DFT results

An N atom (in C8H18N2W; bonded to C and W) of the adsorbed product of the step O-H* + O-W(NtBu)2(NMe2)* → (O)2W(NtBu)2* + HNMe2 (earlier: W(NtBu)2(NMe2)2 binds at O-H and loses NMe2 as HNMe2) on amorphous InGaZnO4 with a surface OH density of 6.9 nm⁻² (coverage 0.86 per nm²) was studied in r²SCAN+rVV10 (remark: one small patch, and a learned potential made the glass; the surface is metastable, as it has a lower form; the product may have lower forms), where its N–C bond length equals 1.44 Å, its N–W bond length equals 1.75 Å and its height relative to the topmost heavy atom of the surface before adsorption equals 1.5 Å. A surface Al atom (bonded to 5 O, and to N of the adsorbate; 1.6 Å below the adsorbate-free surface's top heavy atom) beside intact adsorbed aniline on hydroxylated α-Al2O3(1-102) (4.1 terminal OH/nm², 4.1 bridging OH/nm²) (coverage 0.82 per nm²) was studied in r²SCAN ΔSCF on r²SCAN+rVV10 geometries (remark: its calibration, in a metal, may not carry over), where its Al 2p3/2 binding energy (referenced to the vacuum level of the adsorbate-free surface, calibrated to one measured line) equals 79.00 eV. Ir(PF3)* → Ir* + PF3* on the Si-terminated IrSi(011) surface (b < a < c setting) with 16.5 Si nm⁻² preadsorbed (1.57 nm² cell) was studied in r²SCAN+rVV10//rev-vdW-DF2 (remark: the same calculation in rev-vdW-DF2 missed its lab check on clean surfaces' barriers; the surface itself rearranges; the layer rearranges into a higher form than its reference, and a lower one may exist; only an estimate, as no saddle converged), where its forward activation barrier from the adsorbed reactant equals 1.43 eV. Within HSE06, B substituting for Si at the Σ3 (112)[1-10] symmetric tilt grain boundary in diamond-cubic Si (charge -1, one solute atom per 1.45 nm²) (remark: not checked against measurements; no finite-size charge correction; its zero is rough, as the thin grains aren't like the bulk) is found to have a min E_seg vs. substitutional solute in bulk Si (E_seg < 0: segregation favored) of -0.27 eV. Zn on Si's site in 4H-SiC in P63mc (4H polytype, hexagonal (h) Si site, charge -1, 1 unpaired electron, no free-carrier scattering, 1e20 defects/cm³, averaged over directions) was studied in PBEsol (partly with r²SCAN force constants) + T-matrix and Boltzmann transport (remark: the same calculation in r2SCAN missed its lab check on dopants that give free carriers; the defect's scattering is probably a little low; leaves out scattering by the defect's spin or reorientation; rough, as its electronic state depends on the k-points; sensitive to a small gap between the defect's levels), where its LTC at 300 K with the defect modelled solely by changes in interatomic force constants equals 222 W/(m·K). monolayer MgBr2 on monolayer ZrSe2 (parallel, AbC BcA stacking) (sites lettered from the bottom, anions in capitals, strained to a common lattice) was studied in r²SCAN+rVV10 (remark: not checked against measurements), where its E_rel (reference: AbC AbC stacking) equals 9.19 meV per unit cell, its interlayer spacing d (between the facing atomic planes) equals 3.296 Å, its dipole potential step (upper vacuum relative to lower vacuum) equals 73.4 mV, its interlayer shear phonon frequency with the layers treated as rigid equals 12.5 cm⁻¹, its layer-breathing phonon frequency with the layers treated as rigid equals 30.4 cm⁻¹ and its areal density of electrons transferred from the bottom to the top layer equals -1.81 ×10¹² cm⁻². Within rev-vdW-DF2//r²SCAN+rVV10, the etch step *Ga + *AsH2 + HF(g) → *Ga-F + AsH3(g) (HF turning AsH2 into AsH3; once the site has reacted with 2 HF) on adsorbate-free GaAs(110) (1.35 nm² cell) (remark: not checked against measurements; a better way to the gas may need less) is found to have a desorption energy E_des of the volatile product of 0.86 eV. The reaction Ge-H* + SiH2Cl2 → Ge-SiH2Cl* + HCl (ligand exchange on a hydrogen-ended surface) on H-saturated Ge(100)-(2×1) dimer surface, one H per dimer atom (1.28 nm² cell) was studied in r²SCAN+rVV10, where its zero-point vibrational energy (ZPVE) correction to the barrier height, measured from the adsorbed state equals -0.08 eV, its ZPE correction to the transition state energy, referenced to the separated reactants equals -0.06 eV, its zero-point energy correction to the adsorption energy before reaction equals 0.02 eV and its zero-point vibrational contribution to the energy of reaction, from isolated reactants to isolated products equals -0.05 eV. Within r2SCAN, Pt on Ga's site in zinc-blende GaP in F-43m (net spin 2 μB at charge +1 and 3 μB at charge 0) (remark: the spin is unsure; such values missed their lab check) is found to have an emission FWHM at 0 K for electron capture in charge state +1 of 0.12 eV. Within ωB97M-V/SMD//B3LYP-D4 with no outer waters, aqueous [VF3(OH)(H2O)2]⁻ (distorted octahedral, triplet) is found to have a lowest V–F WBI of 0.45, a highest vanadium–fluorine Wiberg bond order of 0.49, a bond order between vanadium and coordinated OH⁻ from Wiberg analysis of 0.69, a lowest V–OH2 Wiberg bond index of 0.19 and a maximum V–OH₂ Wiberg bond index of 0.22. an N vacancy near the interface of Si3N4 on the polar faces of GaN (1.8 Å into the amorphous Si3N4 from interface 2, the N face, (000-1), of GaN against Si3N4, at a site bonded to 3 Si) was studied in HSE06 (remark: one site in one model; this method missed its lab check), where its 29Si isotropic hyperfine interaction at the main spin-bearing atom, charge state +2 equals -868.2 MHz. Within r²SCAN on r²SCAN+rVV10 geometries, a C atom (bonded to O and Cr; one of 3 alike) of intact adsorbed Cr(CO)6 on adsorbate-free Mo(110) (coverage 0.89 per nm²) is found to have a ground-state Bader charge of C of 0.96 e, a C Bader charge (core-hole state, incl. hole charge) of 0.32 e and a Bader electron gain ΔN of the adsorbate in response to core ionization (overestimates the transferred charge) of 0.93.